Calculated properties

NaVTe₃ (C222₁)
functional: DFT-PBEsol
lowest optical phonon at the zone centre (negative if imaginary): -25.21 cm⁻¹

Ag₂Au (I4/mmm)
functional: EAM (force field)
lowest optical phonon at the zone centre (negative if imaginary): 83.92 cm⁻¹

Sn₃SSe₅ (R3), strained +2.4% in shear between [11̄00] and [112̄0]
functional: rVV10
lowest optical phonon at the zone centre (negative if imaginary): 54.59 cm⁻¹

Hg₃PtSn₈ (Pm3̄m), lattice fixed to that of Zn₃PtSn₈
functional: DFT-r2SCAN
lowest optical phonon at the zone centre (negative if imaginary): 34.48 cm⁻¹

FeAuNi (I4mm)
functional: DFT-PBEsol
lowest optical phonon at the zone centre (negative if imaginary): 113.0 cm⁻¹

In₅GaAs₃PSb₂ (P1), ε_biax = -1.2% in the (010) plane
functional: PET-MAD-S 1.6 (machine-learned potential)
lowest optical phonon at the zone centre (negative if imaginary): 44.85 cm⁻¹

HfTi2Ru3Al6 (Imm2)
functional: DFT-r2SCAN
lowest optical phonon at the zone centre (negative if imaginary): 84.97 cm⁻¹

NaLiAgBi (F4̄3m)
functional: DFT (LDA)
lowest optical phonon at the zone centre (negative if imaginary): 94.27 cm⁻¹

MgAcSiBr (R-3m), on the lattice of MgAcGeBr
functional: SevenNet-0+D3(BJ) (machine-learned potential)
lowest optical phonon at the zone centre (negative if imaginary): 36.67 cm⁻¹

K₃RbZnAs₂ (R3m)
functional: SevenNet-0 (machine-learned potential)
lowest optical phonon at the zone centre (negative if imaginary): 38.91 cm⁻¹

MoV₂S₆ (R3̄), +0.8% uniaxial strain parallel to [112̄0]
functional: r2SCAN+rVV10
lowest optical phonon at the zone centre (negative if imaginary): -48.57 cm⁻¹

MoAu₃ (Pmmn)
functional: DFT-PBEsol
lowest optical phonon at the zone centre (negative if imaginary): 56.78 cm⁻¹